formula  symmetry  system  functional  remark  substitution energy E_sub [eV]
Hf2SnS4Se2  P-3m1  P substituting for Se, 1 in 8  MACE-MPA-0 (machine-learned potential)  doubtful: it includes the strain energy of another functional's geometry  1.51
CaIrLaSr2  P4/mmm  Mn replacing Ir (MnIr), substitution level 1/6  r2SCAN+rVV10  doubtful: it includes the strain energy of another functional's geometry  2.15
Ti4Co3  R-3  Sc substituting for Ti (next to 7 Co and 7 Ti), 1 in 16  MACE-MPA-0 (machine-learned potential)  -  0.20
HfS4Sn  P3m1  La replacing Hf (LaHf) (site 1 of 2), substitution level 1/6  r2SCAN+rVV10  -  0.80
Sr2NbN3  C2/c  Ta substituting for Nb, 1 in 4  PBEsol  -  -0.33
As4Cu3La2Pd  P-4m2  Ba replacing La (BaLa), substitution level 1/8  HSE06  -  1.10
Hf4S4Se3Te  P3m1  As replacing S (AsS) (site 1 of 4), substitution level 1/12  SevenNet-l3i5 (machine-learned potential)  doubtful: it includes the strain energy of another functional's geometry  2.24
As3In4N  Amm2  Ge replacing As (GeAs) (site 1 of 2), substitution level 1/12  SOGGA  doubtful: it includes the strain energy of another functional's geometry  1.01
AuCuMgO4  Imma  Ca replacing Mg (CaMg), substitution level 1/4  HSE06  doubtful: it includes the strain energy of another functional's geometry  -0.78
cubic SrTiO3  Pm-3m  Te substituting for Ti, 1 in 7  MACE-MPA-0+D3(BJ) (machine-learned potential)  -  7.30
Cu4InLa  F-43m  Ba replacing La (BaLa), substitution level 1/4  PET-OMat-S+D3(BJ) (machine-learned potential)  -  1.50
AgAlTe2  I-42d  Ge replacing Te (GeTe), substitution level 1/16  PBEsol  -  1.96
Sc4CNSe2  P2/m  Ti substituting for Sc (next to 2 C and 1 N), 1 in 16  HSE06  -  0.90
HgP2  P4_32_12  Pb replacing P (PbP) (next to 2 P), substitution level 1/32  HSE06  -  1.63
2H-BaNiO3  -  Ge replacing O (GeO), substitution level 1/18  HSE06  doubtful: it includes the strain energy of another functional's geometry  1.37
AgAuMg2  Fm-3m  Cd replacing Au (CdAu), substitution level 1/16  LDA  doubtful: it includes the strain energy of another functional's geometry  1.15
Al4IrSi2Y  P4/mmm  Pd replacing Ir (PdIr), substitution level 1/4  r²SCAN  -  1.08
Gd3O6Y  R-3  Al replacing Y (AlY) (site 2 of 2), substitution level 1/4  r²SCAN  -  2.59
In3Se4  R-3m  Pd replacing In (PdIn) (3-fold site), substitution level 1/12  TM  doubtful: it includes the strain energy of another functional's geometry  1.03
Hf4Pd  I4/mmm  Mo replacing Hf (MoHf) (13-fold site), substitution level 1/20  SOGGA  -  1.13
BiPd12Zn3  P4/mmm  Mg replacing Zn (MgZn) (site 2 of 2), substitution level 1/6  AM05  doubtful: it includes the strain energy of another functional's geometry  -0.57
Ca3Sb2S4Te2  R-3m  P substituting for S (next to 3 Ca and 3 Sb), 1 in 16  HSE06+D3(BJ)  doubtful: the run may have ended in a false, metastable or unconverged electronic or spin state  2.23
Al2C5Si2Zr2  R-3m  O replacing C (OC) (4-fold site), substitution level 1/15  MS-PBEl  -  -2.40
Hf3S7SeZr  P3m1  Te replacing S (TeS) (site 1 of 7), substitution level 1/28  PET-OMat-S+D3(BJ) (machine-learned potential)  -  1.36